Simulation summary

With GGA-PBEsol, we obtain for KNa2YCl6 in R3 an E_form of -2.11 eV atom⁻¹.
With SevenNet-0 (machine-learned potential), we obtain for Fe11Si in Cmmm an E_form of -0.11 eV atom⁻¹.